Formula, System, Theory, Hirshfeld charge on the N atom that bears no H [e], Lowest Hirshfeld spin population on one CH3 group, Highest Hirshfeld spin population on one CH3 group, Lowest Hirshfeld spin population on one C atom that bears no H, Highest Hirshfeld spin population on one C atom that bears no H, Hirshfeld spin population on the NH group
gaseous Hnacnac⁺, "doublet, cation of: N,N'-dimethyl-2,4-pentanediimine (enamine)", ωB97X-D3(BJ), -0.11, -0.02, 0.06, -0.06, 0.03, 0.20